{"formula": "O3 Y2", "sg": "Ia-3", "case": "Ni_i diffusion, bixbyite, +2 charge state, unpaired electrons: 2", "xc": "r2SCAN", "migration barrier (in all three dimensions) [eV]": 1.17}
{"formula": "La2O3", "case": "F migration by the interstitial mechanism, hexagonal, charge -1", "xc": "RPA+ on r²SCAN's orbitals", "remark": "this method missed its lab check", "migration barrier (within the (0 0 1) plane) [eV]": 1.43}
{"formula": "N1 Ta1", "sg": "P-6m2", "case": "migration of the Co_Ta–V_Ta pair, WC-type", "xc": "r2SCAN", "migration barrier (within the (0 0 1) plane) [eV]": 2.80, "top of the highest hop in which the guest moves [eV]": 1.49, "upper bound on the migration barrier (in all three dimensions) [eV]": 4.28}
{"formula": "Ga1 N1", "sg": "P6_3mc", "case": "B_i diffusion, wurtzite, +3 charge state", "xc": "HSE06", "migration barrier (within the (0 0 1) plane) [eV]": 1.33}
{"formula": "Ruddlesden-Popper Sr2TiO4", "sg": "I4/mmm", "case": "strontium vacancy (V_Sr) diffusion, ion charge: 2, path: the easiest", "xc": "HSE06 on a learned potential's paths", "migration barrier [eV]": 1.73}
{"formula": "GaSb", "case": "He migration by the interstitial mechanism, zinc-blende, charge 0", "xc": "RPA+ on r²SCAN's orbitals", "migration barrier (in all three dimensions) [eV]": 0.58}
{"formula": "O2 Zr1", "sg": "P2_1/c", "case": "Hf_i diffusion, monoclinic, +2 charge state", "xc": "r2SCAN", "migration barrier (along [1 0 0]) [eV]": 2.44, "upper bound on the migration barrier (within the (0 1 0) plane) [eV]": 2.55, "upper bound on the migration barrier (in all three dimensions) [eV]": 2.85}
{"formula": "Mo1 S2", "sg": "P6_3/mmc", "case": "As_i diffusion, bulk 2H, neutral, unpaired electrons: 1", "xc": "r2SCAN", "remark": "r2SCAN's barrier changed by -0.16 eV from the smaller supercell to the larger, so it may not be converged in the cell's size; By r2SCAN's final energies the form with 3 unpaired electrons is 0.04 eV lower, but its own barrier failed a test", "migration barrier (within the (0 0 1) plane) [eV]": 0.08}